Computed values

Q: What does DFT-r2SCAN give for an O atom (bonded to 3 In and 1 Zn; 3.78 Å from the defect) at interstitial H (charge +1; as a hydroxyl; nearest metals In at 2.6 Å, Ga at 2.7 Å, In at 2.7 Å, In at 2.9 Å and In at 3.0 Å) in amorphous multicomponent oxide with In, Ga and Zn cations in a mole ratio of 3:1:1 (remark: not checked against measurements; a learned potential made the glass; without the cell's charged background, about 0.2 eV higher per unit of positive charge; with the core hole its sign may differ)?
A: The initial-state O 1s core-level binding energy shift relative to the O average in the defect-free film is 0.10 eV and the initial-state oxygen 1s core-electron binding energy minus that of the same atom without the defect is 0.05 eV.

Q: What does DFT-r2SCAN give for an O atom (bonded to 1 In and 3 Zn; 2.94 Å from the defect) at an O vacancy (charge +2; the missing O was bonded to 2 In and 1 Zn; nearest metals In at 2.3 Å, Zn at 2.4 Å, In at 2.6 Å, Zn at 2.9 Å and In at 3.1 Å) in amorphous multicomponent oxide with In, Ga and Zn cations in a mole ratio of 4:1:1 (remark: not checked against measurements; a learned potential made the glass; without the cell's charged background, about 0.2 eV higher per unit of positive charge; with the core hole its sign may differ)?
A: The initial-state O 1s core-level binding energy shift relative to the O average in the defect-free film is 0.28 eV and the initial-state oxygen 1s core-electron binding energy minus that of the same atom without the defect is 0.38 eV.

Q: What does DFT-r2SCAN give for an O atom (bonded to 1 In and 3 Zn; 2.61 Å from the defect) at an O vacancy holding one H (charge +1; as H on metal; the missing O was bonded to 1 In and 3 Zn; nearest metals Zn at 1.9 Å, Zn at 2.0 Å, In at 2.3 Å, Zn at 2.6 Å and Zn at 3.4 Å) in amorphous In-Zn-O with In:Zn = 1:2 (remark: not checked against measurements; a learned potential made the glass; without the cell's charged background, about 0.2 eV higher per unit of positive charge; with the core hole its sign may differ)?
A: The initial-state O 1s core-level binding energy shift relative to the O average in the defect-free film is 0.12 eV and the initial-state oxygen 1s core-electron binding energy minus that of the same atom without the defect is 0.12 eV.

Q: What does DFT-r2SCAN give for an O atom (bonded to 3 In; 1.90 Å from the defect) at interstitial H (charge +1; as a hydroxyl; nearest metals Ga at 2.4 Å, In at 2.5 Å, In at 2.8 Å, In at 2.9 Å and In at 3.0 Å) in amorphous multicomponent oxide with In, Ga and Zn cations in a mole ratio of 3:2:1 (remark: not checked against measurements; a learned potential made the glass; without the cell's charged background, about 0.2 eV higher per unit of positive charge; with the core hole its sign may differ)?
A: The initial-state O 1s core-level binding energy shift relative to the O average in the defect-free film is -0.01 eV and the initial-state oxygen 1s core-electron binding energy minus that of the same atom without the defect is 0.43 eV.

Q: What does DFT-r2SCAN give for an O atom (bonded to 2 In and 1 Ga; 2.56 Å from the defect) at an O vacancy holding one H (charge +1; as H on metal; the missing O was bonded to 2 In, 1 Ga and 1 Zn; nearest metals Ga at 2.1 Å, In at 2.2 Å, Zn at 2.3 Å, In at 2.9 Å and Ga at 3.5 Å) in amorphous multicomponent oxide with In, Ga and Zn cations in a mole ratio of 2:3:1 (remark: not checked against measurements; a learned potential made the glass; without the cell's charged background, about 0.2 eV higher per unit of positive charge; with the core hole its sign may differ)?
A: The initial-state O 1s core-level binding energy shift relative to the O average in the defect-free film is 0.18 eV and the initial-state oxygen 1s core-electron binding energy minus that of the same atom without the defect is 0.29 eV.

Q: What does DFT-r2SCAN give for an O atom (bonded to 2 Ga and 1 Zn; to 3 Ga and 1 Zn without the defect; 2.90 Å from the defect) at an O vacancy (charge +2; the missing O was bonded to 3 Ga; nearest metals Ga at 2.7 Å, Ga at 2.7 Å, Ga at 3.3 Å, Zn at 3.3 Å and Ga at 3.3 Å) in amorphous Ga-Zn-O with Ga:Zn = 2:1 (remark: not checked against measurements; a learned potential made the glass; without the cell's charged background, about 0.2 eV higher per unit of positive charge; with the core hole its sign may differ)?
A: The initial-state O 1s core-level binding energy shift relative to the O average in the defect-free film is 0.12 eV and the initial-state oxygen 1s core-electron binding energy minus that of the same atom without the defect is 0.10 eV.

Q: What does DFT-r2SCAN give for an O atom (bonded to 3 In and 1 Ga; 1.85 Å from the defect) at interstitial H (charge -1; as a hydroxyl; nearest metals Ga at 2.4 Å, Ga at 2.5 Å, In at 2.6 Å, In at 2.7 Å and Zn at 3.2 Å) in amorphous In-Ga-Zn oxide (In:Ga:Zn = 3:1:2) (remark: not checked against measurements; a learned potential made the glass; it may ionize in a larger cell; metals trap two of the electrons, and in HSE06 such forms are almost never as stable as charge +1; without the cell's charged background, about 0.2 eV higher per unit of positive charge; with the core hole its sign may differ)?
A: The initial-state O 1s core-level binding energy shift relative to the O average in the defect-free film is 0.46 eV and the initial-state oxygen 1s core-electron binding energy minus that of the same atom without the defect is -0.34 eV.

Task: estimate the DFT-r2SCAN result for an O atom (bonded to 2 In and 1 Zn; 2.79 Å from the defect) at an O vacancy holding one H (charge -1; as H on metal; the missing O was bonded to 1 In, 1 Ga and 1 Zn; nearest metals Ga at 1.5 Å, In at 1.9 Å, Zn at 2.4 Å, Ga at 3.4 Å and Ga at 3.6 Å) in amorphous multicomponent oxide with In, Ga and Zn cations in a mole ratio of 2:1:1 (remark: not checked against measurements; a learned potential made the glass; it may ionize in a larger cell; metals trap two of the electrons, and in HSE06 such forms are almost never as stable as charge +1; without the cell's charged background, about 0.2 eV higher per unit of positive charge; with the core hole its sign may differ).
Answer: initial-state O 1s core-level binding energy shift relative to the O average in the defect-free film -0.33 eV and initial-state oxygen 1s core-electron binding energy minus that of the same atom without the defect 0.01 eV

Q: What does DFT-r2SCAN give for an O atom (bonded to 1 In and 3 Zn; 2.09 Å from the defect) at interstitial H (charge -1; as a hydroxyl; nearest metals In at 2.5 Å, Zn at 2.5 Å, Zn at 2.6 Å, Zn at 2.6 Å and Zn at 2.7 Å) in amorphous In-Zn-O with In:Zn = 1:3 (remark: not checked against measurements; a learned potential made the glass; it may ionize in a larger cell; metals trap two of the electrons, and in HSE06 such forms are almost never as stable as charge +1; includes a lasting rearrangement of the glass; without the cell's charged background, about 0.2 eV higher per unit of positive charge; with the core hole its sign may differ)?
A: The initial-state O 1s core-level binding energy shift relative to the O average in the defect-free film is 0.00 eV and the initial-state oxygen 1s core-electron binding energy minus that of the same atom without the defect is -0.04 eV.

Task: estimate the DFT-r2SCAN result for an O atom (bonded to 1 Ga and 3 Zn; 3.11 Å from the defect) at interstitial H (charge -1; as H on metal; nearest metals Zn at 1.7 Å, Zn at 1.9 Å, Zn at 2.0 Å, Zn at 3.1 Å and Zn at 3.4 Å) in amorphous In-Ga-Zn oxide (In:Ga:Zn = 1:3:6) (remark: not checked against measurements; a learned potential made the glass; usually not the lowest form at this charge; includes a lasting rearrangement of the glass; without the cell's charged background, about 0.2 eV higher per unit of positive charge; with the core hole its sign may differ).
Answer: initial-state O 1s core-level binding energy shift relative to the O average in the defect-free film -0.02 eV and initial-state oxygen 1s core-electron binding energy minus that of the same atom without the defect 0.00 eV

Q: What does DFT-r2SCAN give for interstitial H (charge -1; with two electrons trapped on metals) in amorphous multicomponent oxide with In, Ga and Zn cations in a mole ratio of 1:3:2 (remark: not checked against measurements; a learned potential made the glass; without the cell's charged background, about 0.2 eV higher per unit of positive charge; with the core hole its sign may differ; some sites may ionize in a larger cell; some sites include a lasting rearrangement of the glass; most sites are probably less stable than at charge +1)?
A: The ΔBE(O 1s) (initial state, with defect minus without for the same atoms, mean over non-OH O at r ≤ 4 Å from the defect, 33-site average) is -0.05 eV, the defect-induced change in the average initial-state 1s binding energy of the same non-hydroxyl oxygen atoms within 4 Å of the defect (minimum across 33 sites) is -0.24 eV and the initial-state O 1s ⟨EB(with defect) − EB(without defect)⟩ over the same non-OH O atoms within 4 Å of the defect (maximum of 33 sites) is 0.16 eV.

Q: What does DFT-r2SCAN give for an O atom (bonded to 2 Ga and 1 Zn; to 3 Ga and 1 Zn without the defect; 2.26 Å from the defect) at an O vacancy (charge +2; the missing O was bonded to 1 In, 2 Ga and 1 Zn; nearest metals In at 2.2 Å, Ga at 2.3 Å, Ga at 2.3 Å, Zn at 2.4 Å and Ga at 3.2 Å) in amorphous multicomponent oxide with In, Ga and Zn cations in a mole ratio of 1:2:1 (remark: not checked against measurements; a learned potential made the glass; includes a lasting rearrangement of the glass; without the cell's charged background, about 0.2 eV higher per unit of positive charge; with the core hole its sign may differ)?
A: The initial-state O 1s core-level binding energy shift relative to the O average in the defect-free film is 0.55 eV and the initial-state oxygen 1s core-electron binding energy minus that of the same atom without the defect is -0.38 eV.

Task: estimate the DFT-r2SCAN result for an O atom (bonded to 1 In and 3 Zn; 2.73 Å from the defect) at an O vacancy holding two H (charge 0; as two H on metals; the missing O was bonded to 4 Zn; nearest metals Zn at 1.9 Å, Zn at 1.9 Å, Zn at 1.9 Å, Zn at 2.2 Å and Ga at 3.5 Å) in amorphous multicomponent oxide with In, Ga and Zn cations in a mole ratio of 5:1:6 (remark: not checked against measurements; a learned potential made the glass; with the core hole its sign may differ).
Answer: initial-state O 1s core-level binding energy shift relative to the O average in the defect-free film 0.11 eV and initial-state oxygen 1s core-electron binding energy minus that of the same atom without the defect -0.31 eV

Q: What does DFT-r2SCAN give for an O atom (bonded to 2 In and 1 Ga; 2.91 Å from the defect) at interstitial H (charge -1; as H on metal; nearest metals In at 1.8 Å, In at 2.0 Å, Ga at 2.8 Å, Ga at 2.8 Å and In at 3.2 Å) in amorphous In-Ga-O with In:Ga = 1:5 (remark: not checked against measurements; a learned potential made the glass; usually not the lowest form at this charge; includes a lasting rearrangement of the glass; without the cell's charged background, about 0.2 eV higher per unit of positive charge; with the core hole its sign may differ)?
A: The initial-state O 1s core-level binding energy shift relative to the O average in the defect-free film is -0.27 eV and the initial-state oxygen 1s core-electron binding energy minus that of the same atom without the defect is -0.01 eV.

Task: estimate the DFT-r2SCAN result for an O atom (bonded to 3 Ga; 2.79 Å from the defect) (the lower in shift of 2 such) at an O vacancy holding one H (charge +1; as H on metal; the missing O was bonded to 3 Ga; nearest metals Ga at 1.7 Å, Ga at 2.3 Å, Ga at 2.5 Å, Ga at 2.9 Å and Ga at 3.3 Å) in amorphous Ga-Zn-O with Ga:Zn = 5:1 (remark: not checked against measurements; a learned potential made the glass; without the cell's charged background, about 0.2 eV higher per unit of positive charge; with the core hole its sign may differ).
Answer: initial-state O 1s core-level binding energy shift relative to the O average in the defect-free film -0.25 eV and initial-state oxygen 1s core-electron binding energy minus that of the same atom without the defect -0.07 eV

Q: What does DFT-r2SCAN give for an O atom (neighbours Ga at 1.84 Å (which has 4 O), Zn at 1.91 Å (4 O), Zn at 1.91 Å (4 O); 3.47 Å from the defect) at an O vacancy with one H 4.1 Å away (charge -1; as H on metal; the missing O was bonded to 2 Ga and 1 Zn; the metals nearest to the vacant site are In at 2.0 Å, In at 2.1 Å, In at 2.4 Å, Ga at 2.8 Å and Ga at 3.5 Å) in non-crystalline InGaZnO4 (remark: not checked against measurements; a learned potential made the glass; it may ionize in a larger cell; metals trap two of the electrons, and in HSE06 such forms are almost never as stable as charge +1; without the cell's charged background, about 0.2 eV higher per unit of positive charge; with the core hole its sign may differ)?
A: The initial-state O 1s core-level binding energy shift relative to the O average in the defect-free film is -0.49 eV and the initial-state oxygen 1s core-electron binding energy minus that of the same atom without the defect is -0.95 eV.

Q: What does DFT-r2SCAN give for an O atom (bonded to 2 In, 1 Ga and 1 Zn; 3.54 Å from the defect) at interstitial H (charge +1; as a hydroxyl; nearest metals Ga at 2.2 Å, Zn at 2.4 Å, Ga at 2.7 Å, In at 2.8 Å and In at 2.9 Å) in amorphous multicomponent oxide with In, Ga and Zn cations in a mole ratio of 1:4:1 (remark: not checked against measurements; a learned potential made the glass; without the cell's charged background, about 0.2 eV higher per unit of positive charge; with the core hole its sign may differ)?
A: The initial-state O 1s core-level binding energy shift relative to the O average in the defect-free film is -0.20 eV and the initial-state oxygen 1s core-electron binding energy minus that of the same atom without the defect is 0.06 eV.

Q: What does DFT-r2SCAN give for an O atom (bonded to 1 In and 2 Zn; 2.86 Å from the defect) at an O vacancy (charge 0; the missing O was bonded to 1 In, 1 Ga and 2 Zn; nearest metals Zn at 1.6 Å, Zn at 1.6 Å, In at 2.0 Å, Ga at 2.3 Å and Zn at 3.3 Å) in amorphous multicomponent oxide with In, Ga and Zn cations in a mole ratio of 2:1:3 (remark: not checked against measurements; a learned potential made the glass; with the core hole its sign may differ)?
A: The initial-state O 1s core-level binding energy shift relative to the O average in the defect-free film is -0.69 eV and the initial-state oxygen 1s core-electron binding energy minus that of the same atom without the defect is 0.09 eV.

Q: What does DFT-r2SCAN give for an O atom (of a hydroxyl; neighbours Ga at 1.92 Å (which has 3 O), Ga at 1.96 Å (5 O); H at 0.978 Å; 0.98 Å from the defect) at interstitial H (charge -1; as a hydroxyl; nearest metals Ga at 2.5 Å, Ga at 2.5 Å, Ga at 2.8 Å, Ga at 2.9 Å and Ga at 3.1 Å) in non-crystalline Ga2O3 (remark: not checked against measurements; a learned potential made the glass; metals trap two of the electrons; without the cell's charged background, about 0.2 eV higher per unit of positive charge; with the core hole its sign may differ)?
A: The initial-state O 1s core-level binding energy shift relative to the O average in the defect-free film is -0.07 eV and the initial-state oxygen 1s core-electron binding energy minus that of the same atom without the defect is -0.49 eV.

Q: What does DFT-r2SCAN give for an O atom (bonded to 1 Ga and 2 Zn; 2.95 Å from the defect) at an O vacancy with one H 3.1 Å away (charge -1; as H on metal; the missing O was bonded to 2 Ga and 1 Zn; the metals nearest to the vacant site are In at 1.8 Å, Zn at 2.1 Å, Ga at 2.7 Å, In at 3.0 Å and Ga at 3.1 Å) in amorphous In-Ga-Zn oxide (In:Ga:Zn = 1:1:2) (remark: not checked against measurements; a learned potential made the glass; it may ionize in a larger cell; metals trap two of the electrons, and in HSE06 such forms are almost never as stable as charge +1; without the cell's charged background, about 0.2 eV higher per unit of positive charge; with the core hole its sign may differ)?
A: The initial-state O 1s core-level binding energy shift relative to the O average in the defect-free film is -0.07 eV and the initial-state oxygen 1s core-electron binding energy minus that of the same atom without the defect is 0.01 eV.

Task: estimate the DFT-r2SCAN result for an O atom (bonded to 3 In; 3.74 Å from the defect) at interstitial H (charge +1; as a hydroxyl; nearest metals Zn at 2.5 Å, In at 2.8 Å, In at 2.9 Å, In at 3.0 Å and In at 3.0 Å) in amorphous multicomponent oxide with In, Ga and Zn cations in a mole ratio of 10:1:1 (remark: not checked against measurements; a learned potential made the glass; the structure isn't a minimum in HSE06; includes a lasting rearrangement of the glass; without the cell's charged background, about 0.2 eV higher per unit of positive charge; with the core hole its sign may differ).
Answer: initial-state O 1s core-level binding energy shift relative to the O average in the defect-free film -0.47 eV and initial-state oxygen 1s core-electron binding energy minus that of the same atom without the defect 0.20 eV

Q: What does DFT-r2SCAN give for an O atom (bonded to 1 Ga and 2 Zn; 3.06 Å from the defect) at an O vacancy (charge 0; the missing O was bonded to 2 Ga and 1 Zn; nearest metals Ga at 1.3 Å, Ga at 1.5 Å, Zn at 2.6 Å, Zn at 3.1 Å and Zn at 3.1 Å) in amorphous Ga-Zn-O with Ga:Zn = 1:5 (remark: not checked against measurements; a learned potential made the glass; with the core hole its sign may differ)?
A: The initial-state O 1s core-level binding energy shift relative to the O average in the defect-free film is -0.68 eV and the initial-state oxygen 1s core-electron binding energy minus that of the same atom without the defect is -0.15 eV.

Q: What does DFT-r2SCAN give for an O vacancy (charge 0) in amorphous Ga-Zn-O with Ga:Zn = 1:2 (remark: not checked against measurements; a learned potential made the glass; with the core hole its sign may differ; some sites include a lasting rearrangement of the glass)?
A: The defect-induced change in the average initial-state 1s binding energy of the same oxygen atoms within 4 Å of the defect (mean across 28 sites) is -0.05 eV, the initial-state O 1s core-electron binding energy shift (ΔCEBE) from the same atoms in the defect-free host, averaged over O within 4 Å of the defect, minimum of 28 sites sampled is -0.39 eV, the initial-state ΔEB(O 1s) (mean for the defect's O neighbors within 4 Å, referenced to the same atoms in the defect-free cell, highest of 28 sites) is 0.09 eV and the 1σ spread of the initial-state O 1s core-level shift over 28 defect sites, each averaged over all O within 4 Å of the defect, referenced to the same atoms without the defect is 0.11 eV.

Q: What does DFT-r2SCAN give for an O atom (bonded to 3 In and 1 Ga; 3.05 Å from the defect) at interstitial H (charge +1; as a hydroxyl; nearest metals In at 2.5 Å, In at 2.5 Å, In at 2.7 Å, Ga at 2.7 Å and Ga at 2.7 Å) in amorphous In-Ga oxide (In:Ga = 1:2) (remark: not checked against measurements; a learned potential made the glass; without the cell's charged background, about 0.2 eV higher per unit of positive charge; with the core hole its sign may differ)?
A: The initial-state O 1s core-level binding energy shift relative to the O average in the defect-free film is 0.11 eV and the initial-state oxygen 1s core-electron binding energy minus that of the same atom without the defect is 0.09 eV.